crystal & symmetry & system & theory & result \\
\hline
Rh$_{3}$In$_{2}$S$_{2}$ shandite & - & - & PBEsol+DMFT & maximum long-time d-shell magnetic moment in the paramagnetic phase 0.061 μB; largest instantaneous d-shell magnetic moment 1.191 μB; m*/m$_{band}$ 1.091 \\
Ti$_{4}$Si$_{3}$Pt & Cmmm, no. 65 & - & PBEsol+DMFT & maximum long-time d-shell magnetic moment in the paramagnetic phase 0.185 μB; largest instantaneous d-shell magnetic moment 1.631 μB; m*/m$_{band}$ 1.201 \\
Mg2RuGa3 & R-3m & -3% biaxial strain in the (0001) plane & PBEsol+DMFT & maximum long-time d-shell magnetic moment in the paramagnetic phase 0.071 μB; largest instantaneous d-shell magnetic moment 1.367 μB; m*/m$_{band}$ 1.075 \\
TiNbO$_{4}$ & I$\bar{4}$m2, no. 119 & +2% strain applied along the [001] axis & PBEsol+DMFT & maximum long-time d-shell magnetic moment in the paramagnetic phase 0.785 μB; largest instantaneous d-shell magnetic moment 1.357 μB; m*/m$_{band}$ 3.577 \\
NiPt3Al & Cm & - & PBEsol+DMFT & maximum long-time d-shell magnetic moment in the paramagnetic phase 0.284 μB; largest instantaneous d-shell magnetic moment 1.038 μB; m*/m$_{band}$ 1.387 \\
RbTl$_{2}$NbSe$_{4}$ & I$\bar{4}$2m, no. 121 & - & PBEsol+DMFT & maximum long-time d-shell magnetic moment in the paramagnetic phase 0.055 μB; largest instantaneous d-shell magnetic moment 1.674 μB \\
trigonal Cu4SSeTe2 & No. 156 & (10-10) biaxial strain, ε = +2% & PBEsol+DMFT & maximum long-time d-shell magnetic moment in the paramagnetic phase 0.029 μB; largest instantaneous d-shell magnetic moment 0.477 μB; m*/m$_{band}$ 1.016 \\
zinc-blende CoN & - & - & PBEsol+DMFT & maximum long-time d-shell magnetic moment in the paramagnetic phase 0.279 μB; largest instantaneous d-shell magnetic moment 1.640 μB; m*/m$_{band}$ 1.450 \\
InNiF$_{6}$ & R$\bar{3}$, no. 148 & - & PBEsol+DMFT & maximum long-time d-shell magnetic moment in the paramagnetic phase 2.812 μB; largest instantaneous d-shell magnetic moment 2.841 μB \\
MnNi$_{2}$Al & Fm$\bar{3}$m, no. 225 & - & PBEsol+DMFT & maximum long-time d-shell magnetic moment in the paramagnetic phase 3.457 μB; largest instantaneous d-shell magnetic moment 3.626 μB \\
γ-TiCu & P4/nmm, no. 129 & -3% (110) biaxial strain & PBEsol+DMFT & maximum long-time d-shell magnetic moment in the paramagnetic phase 0.100 μB; largest instantaneous d-shell magnetic moment 1.666 μB; m*/m$_{band}$ 1.136 \\
MoPtAl$_{2}$ & P4/mmm, no. 123 & - & PBEsol+DMFT & maximum long-time d-shell magnetic moment in the paramagnetic phase 0.429 μB; largest instantaneous d-shell magnetic moment 1.796 μB; m*/m$_{band}$ 1.337 \\
Mo3S2Se4 & P-3m1 & - & PBEsol+DMFT & maximum long-time d-shell magnetic moment in the paramagnetic phase 0.146 μB; largest instantaneous d-shell magnetic moment 1.790 μB; m*/m$_{band}$ 1.112 \\
Ba2SrRuSe6 & R-3 & - & PBEsol+DMFT & maximum long-time d-shell magnetic moment in the paramagnetic phase 1.783 μB; largest instantaneous d-shell magnetic moment 2.248 μB \\
V$_{2}$C & R$\bar{3}$m, no. 166 & - & PBEsol+DMFT & maximum long-time d-shell magnetic moment in the paramagnetic phase 0.169 μB; largest instantaneous d-shell magnetic moment 1.808 μB; m*/m$_{band}$ 1.236 \\
CrCo$_{2}$In & I4/mmm, no. 139 & - & PBEsol+DMFT & maximum long-time d-shell magnetic moment in the paramagnetic phase 3.147 μB; largest instantaneous d-shell magnetic moment 3.490 μB \\
BaRuFeO$_{6}$ & P312, no. 149 & - & PBEsol+DMFT & maximum long-time d-shell magnetic moment in the paramagnetic phase 2.833 μB; largest instantaneous d-shell magnetic moment 3.091 μB \\
Ti$_{2}$Ta$_{3}$ & C2/m, no. 12 & - & PBEsol+DMFT & maximum long-time d-shell magnetic moment in the paramagnetic phase 0.232 μB; largest instantaneous d-shell magnetic moment 1.632 μB; m*/m$_{band}$ 1.112 \\
Y$_{2}$CoPtC & P4/mmm, no. 123 & - & PBEsol+DMFT & maximum long-time d-shell magnetic moment in the paramagnetic phase 0.240 μB; largest instantaneous d-shell magnetic moment 1.488 μB; m*/m$_{band}$ 1.232 \\
V$_{3}$PtN & Pm$\bar{3}$m, no. 221 & - & PBEsol+DMFT & maximum long-time d-shell magnetic moment in the paramagnetic phase 0.385 μB; largest instantaneous d-shell magnetic moment 1.893 μB; m*/m$_{band}$ 1.518 \\
CrTiTaC3 & Imm2 & - & PBEsol+DMFT & maximum long-time d-shell magnetic moment in the paramagnetic phase 1.437 μB; largest instantaneous d-shell magnetic moment 2.311 μB; m*/m$_{band}$ 2.711 \\
monoclinic NiP$_{2}$ & C2/c, no. 15 & - & PBEsol+DMFT & maximum long-time d-shell magnetic moment in the paramagnetic phase 0.019 μB; largest instantaneous d-shell magnetic moment 0.951 μB \\
ZrV$_{3}$P$_{2}$ & I4mm, no. 107 & - & PBEsol+DMFT & maximum long-time d-shell magnetic moment in the paramagnetic phase 0.620 μB; largest instantaneous d-shell magnetic moment 1.991 μB; m*/m$_{band}$ 1.339 \\
Zr$_{3}$Mo & Immm, no. 71 & - & PBEsol+DMFT & maximum long-time d-shell magnetic moment in the paramagnetic phase 0.103 μB; largest instantaneous d-shell magnetic moment 1.732 μB; m*/m$_{band}$ 1.031 \\